DFT results

[HSE06] gray As (R-3m): calculated E_gap = 0.00 eV; vs expt.: As (amorphous): band gap 1.18 eV (300 K)